First-principles data

Calculations on Ti4CN3 in I4/mmm with DFT-PBEsol yield a bulk resistivity at room temperature of 15.0 μΩ cm.
With DFT-r2SCAN, we obtain for ZrTiC2 in P4/mmm a bulk resistivity at room temperature of 25.8 μΩ cm.
Calculations on hexagonal Pt1 Ru2 in P6̄2m with DFT-r2SCAN yield a bulk resistivity at room temperature of 26.9 μΩ cm.
With DFT-r2SCAN, we obtain for SrCaAuGa in R3m (on the lattice of SrCaRhGa) a bulk resistivity at room temperature of 48.3 μΩ cm.
With DFT-PBEsol, we obtain for Nb3Mo3CuAl in Pmm2 (remark: doubtful) a bulk resistivity at room temperature of 103.7 μΩ cm.
Calculations on orthorhombic Mo2 P4 Ta1 W1 in Amm2 with DFT-PBEsol yield a bulk resistivity at room temperature of 20.4 μΩ cm.
Calculations on hexagonal Ga1 O1 Sc3 in P6₃/mmc with DFT-PBEsol (remark: doubtful) yield a bulk resistivity at room temperature of 119.5 μΩ cm.
Calculations on cubic Pd1 Sn1 Ti6 in Pm3̄ with DFT-r2SCAN yield a bulk resistivity at room temperature of 112.8 μΩ cm.
Calculations on trigonal ordered Hf₁.₅Zr₀.₅CS in P3m1 with DFT-PBEsol yield a bulk resistivity at room temperature of 12.6 μΩ cm.
With DFT-r2SCAN, we obtain for hexagonal Hf1 N6 Ti5 in P6̄m2 a bulk resistivity at room temperature of 22.9 μΩ cm.
With DFT-r2SCAN, we obtain for tetragonal Cu2 In2 Sr1 in I4/mmm a bulk resistivity at room temperature of 11.1 μΩ cm.
Calculations on hexagonal Hf1 Pd2 Si1 in P6₃/mmc with DFT-r2SCAN yield a bulk resistivity at room temperature of 39.4 μΩ cm.
With DFT-r2SCAN, we obtain for LuAg2Al in Fm-3m a bulk resistivity at room temperature of 19.8 μΩ cm.
Calculations on rhombohedral Ga1 N1 V2 in R3̄m with DFT-r2SCAN yield a bulk resistivity at room temperature of 37.4 μΩ cm.
With DFT-PBEsol, we obtain for trigonal Ag1 Al2 Au2 Mg1 in P3̄m1 a bulk resistivity at room temperature of 7.8 μΩ cm.
Calculations on cubic Al2 Ni1 Pt1 in Fm3̄m with DFT-PBEsol yield a bulk resistivity at room temperature of 10.2 μΩ cm.
Calculations on orthorhombic Ti1 W2 in Cmmm (lattice parameters set to W₂Mo values) with DFT-r2SCAN yield a bulk resistivity at room temperature of 16.3 μΩ cm.
Calculations on tetragonal Ag2 Al1 Au2 in I4/mmm (lattice parameters set to Pd₂Ag₂Al values) with DFT-r2SCAN yield a bulk resistivity at room temperature of 4.1 μΩ cm.
With DFT-r2SCAN, we obtain for tetragonal Hf1 Ir4 Nb1 Zn2 in P4/mmm a bulk resistivity at room temperature of 8.9 μΩ cm.
With DFT-PBEsol, we obtain for tetragonal Ga1 Si1 Sr1 in I4₁md a bulk resistivity at room temperature of 70.4 μΩ cm.
With DFT-PBEsol, we obtain for rhombohedral C1 In1 Y2 in R3̄m a bulk resistivity at room temperature of 52.7 μΩ cm.
When LaSn3 (Pm-3m) is measured, the resistivity is 19.5 μΩ cm (AuCu3 type, single crystal, 300 K, four-probe dc). With DFT-r2SCAN, we obtain for AuCu3-type LaSn₃ (remark: doubtful) a bulk resistivity at room temperature of 26.8 μΩ cm.
With DFT-r2SCAN, we obtain for monoclinic C3 Ti2 W1 in Cm (lattice parameters set to WMo₂C₃ values) (remark: doubtful) a bulk resistivity at room temperature of 182.1 μΩ cm.
Calculations on tetragonal La1 Ni4 Zn2 in I4/mmm with DFT-PBEsol yield a bulk resistivity at room temperature of 26.0 μΩ cm.
Calculations on rhombohedral Ir3 O8 Ru1 in R3̄ with DFT-r2SCAN yield a bulk resistivity at room temperature of 22.4 μΩ cm.
With DFT-PBEsol, we obtain for triclinic Al5 Cd1 in P1̄ (remark: doubtful: the cells may differ in a second way, such as a distortion that only some of them made, so their differences needn't come from the stated change) a bulk resistivity at room temperature of 5.2 μΩ cm.
With DFT-r2SCAN, we obtain for tetragonal Al1 Mo1 Pt6 in P4/mmm a bulk resistivity at room temperature of 42.1 μΩ cm.
Calculations on trigonal Ba1 Ga2 Mg1 Zn2 in P3̄m1 with DFT-PBEsol yield a bulk resistivity at room temperature of 29.1 μΩ cm.
With DFT-PBEsol, we obtain for trigonal Hf1 Ir2 Sc2 in P3̄m1 a bulk resistivity at room temperature of 15.3 μΩ cm.
Calculations on PdRh2 in Immm with DFT-PBEsol yield a bulk resistivity at room temperature of 9.7 μΩ cm.
Calculations on orthorhombic Cu1 Pd1 Sc1 in Cmcm with DFT-r2SCAN yield a bulk resistivity at room temperature of 18.7 μΩ cm.
With DFT-r2SCAN, we obtain for rhombohedral Al1 Nb3 Sn1 W3 in R3 (remark: doubtful) a bulk resistivity at room temperature of 125.7 μΩ cm.